Computed values

- Ca₂Ag₅Zn₂ (P4/mmm), neutral missing Ag atom (next to 2 Zn), simulation box of 36 atoms: r²SCAN near-Fermi-level density of states (DOS, window half-width ≈ 0.4 eV) 0.379 states/eV per atom
- CsCl-type LuCd (Pm3̄m): WC near-Fermi-level density of states (DOS, window half-width ≈ 0.2 eV) 0.798 states/eV per atom, mean magnitude of the group velocity on the Fermi surface 4.694 10⁵ m/s
- CaMgSb₂ (Pmmn), (100) slab, 4.4 Å slab: HISS valence band maximum below the vacuum level 4.77 eV
- Pt₂Cu₅Zn (Pbam), neutral missing Zn atom, 32-atom host supercell, chemical potentials taken from the elemental phases: HSE06 (remark: doubtful: it includes the strain energy of another functional's geometry) formation energy 2.21 eV
- SrIrNiSb₂ (P4/nmm), (100) slab, 6.8 Å slab: HSE06 near-Fermi-level density of states (DOS, window half-width ≈ 0.2 eV) 0.556 states/eV per atom
- Ti2TaNbN4 (I4/mmm), C substituting for N (next to 1 Nb, 1 Ta and 4 Ti), 1 in 20: PBEsol ΔE_sub 1.34 eV
- VP₂O₇ (P1), neutral missing O atom (site 2 of 4), simulation box of 40 atoms: PBEsol (remark: doubtful: it relaxed to a cell whose proportions differ from the given one's by over 8%) total magnetization of the cell 4 μB, maximum local spin moment 0.732 μB
- Ca₂AgAuAs₂ (P6̄m2): PET-MAD-S 1.6 (machine-learned potential) elastic tensor component C44 24.06 GPa, Poisson's ratio (Hill) 0.286, longitudinal sound speed in the polycrystalline material 3.909 km s⁻¹, isotropic aggregate VS 2.139 km s⁻¹, θD from the mean sound velocity 251.9 K
- Ca₂BiSbSe₄F₂ (Imma): r²SCAN+D3(BJ) crystal density 5.534 g/cc, ⟨dNN⟩ 2.561 Å, a 5.661 Å, b 5.665 Å, lattice parameter c 28.62 Å, mean bond length at the Bi site for 5-fold coordination 2.829 Å
- BaAgSi (Immm), (100) slab, 8.9 Å slab: PBEsol (remark: doubtful) near-Fermi-level density of states (DOS, window half-width ≈ 0.2 eV) 0.698 states/eV per atom
- Si (C2/m), neutral O interstitial, 54-atom cell: HSE06 calculated width of the largest electronic gap close to EF 1.180 eV, calculated occupied-unoccupied gap 1.180 eV; vs expt.: undoped Si (Fd-3m): band gap 1.12 eV (298 K)
- Sr2Au3Ga6 (P-62m), (10-10) surface, 20.3 Å film: r²SCAN near-Fermi-level density of states (DOS, window half-width ≈ 0.2 eV) 0.376 states/eV per atom